First-principles data

[r2SCAN+D4] BiSbSTe2 (space group R3m): bulk modulus = 33 GPa
[r²SCAN] wurtzite CdSe (space group P63mc): bulk modulus = 51 GPa [measured: bulk modulus = 53 GPa]